Computed values

(10-10) SrTe surface (space group P63/mmc), t_film = 11.9 Å by HISS+SOC (remark: doubtful: it includes the strain energy of another functional's geometry) → E_surf 0.5 J m⁻²
PdNi2B (space group Cmcm), (010) surface, 8.3 Å film by DFT-LDA → electronic density of states near the Fermi level (within about 0.2 eV) 0.695 states/eV per atom
La8Ge3AsTe4 (space group R-3m) by r²SCAN+rVV10 → electronic density of states near the Fermi level (within about 0.4 eV) 0.237 states/eV per atom
InAl2NP2 (space group Imm2), Cd_{In}, 1/5 substitution by r²SCAN+rVV10 → calculated widest band gap in the vicinity of the Fermi level 1.280 eV, calculated E_gap (HOMO-LUMO) 0.000 eV